DFT results

formula, system, functional, remark, result
an O vacancy holding one H in amorphous In-Si-Zn oxide (In:Si:Zn = 3:1:2), mean over sites, HSE06 (relaxed in HSE06), "a learned potential made the glass; not checked against measurements; leaves out levels buried in the valence band, so may be too shallow; some of its traps are shallow in r2SCAN, and may ionise in a larger cell", "occupied Kohn–Sham defect level relative to the CBM, q = -1 -0.94 eV"
"hydrogen interstitial defect in a-In-Hf-O, In/Hf = 5/1", mean value over the sites, HSE06, "a learned potential made the glass; not checked against measurements; leaves out levels buried in the valence band, so may be too shallow; some of its traps are shallow in r2SCAN, and may ionise in a larger cell", "εKS − ε_CBM for the occupied defect state, charge -1, hydroxyl with two trapped electrons beside it -0.91 eV"